| Crystal | Symmetry | Theory | Remark | Maximum zone-center phonon frequency (no LO-TO splitting) [cm⁻¹] |
|---|---|---|---|---|
| Pd8 Sb1 Zn2 | C2/m | PET-OMat-S (machine-learned potential) | without LO-TO splitting | 209 |
| Sr2Pt2Sn | C2/c | GGA-PBEsol | without LO-TO splitting | 175 |